DFT results

## initially bare cubic TaN(100), then modified (added Cl: 2.6 per nm²), recoil ejection of Cl from the surface, kick along the outward normal to the Cl atom, which has 1 Cl-Ta bond to the surface and is outermost, 0.77 nm² cell at 0 K, one trajectory after a recoil of 4.657 eV
r2SCAN molecular dynamics results
remark: the fragment may still share charge with the slab where its flight was stopped
atomic-sphere-projected spin magnetic moment of the chlorine at 10.4 fs into the trajectory: 0.00 μB
atomic-sphere-projected spin magnetic moment of the chlorine at 22.91 fs into the trajectory: 0.00 μB
atomic-sphere-projected spin magnetic moment of the chlorine at 37.71 fs into the trajectory: 0.00 μB
atomic-sphere-projected spin magnetic moment of the chlorine at 51.62 fs into the trajectory: 0.12 μB
atomic-sphere-projected spin magnetic moment of the chlorine at 71.27 fs into the trajectory: 0.00 μB

## elementary step SiH4* → SiH3* + H* on the Si termination of tetragonal WSi2(112) at 8.0 nm⁻² Cl precoverage, cell cross-section 1.24 nm^2
optB88-vdW//rev-vdW-DF2 results
remark: the same calculation in rev-vdW-DF2 missed its lab check on clean surfaces' barriers; the layer has a lower arrangement that the search missed; the surface itself rearranges; counts from the reactant's rearranged layer; may include a further rebuilding of the surface
transition-state level on the energy profile, with the gas-phase reactant as zero: 1.47 eV
ETS(covered) − ETS(clean), both relative to the gas phase: 1.20 eV